Computed values

Q: What does r2SCAN+rVV10 give for GeH2 [P43212]?
A: The volume is 12.4 Å³ per atom.

When MoO3 (Pnma) is measured, the formation enthalpy is -755 kJ/mol, or -1.956 eV/atom (298 K).
Task: estimate the HSE06 result for MoO3 [R-3c] (remark: doubtful: it includes the strain energy of another functional's geometry).
Answer: energy of formation -1.73 eV per atom

Q: What does PET-MAD-S 1.6 (machine-learned potential) give for YBaSe2F [P4/mmm] (remark: without LO-TO splitting)?
A: The top optical phonon is 419 cm⁻¹.

Q: What does TM give for ZrW2HfSi4 [Pm] (remark: doubtful: it includes the strain energy of another functional's geometry)?
A: The energy of formation is -0.58 eV per atom.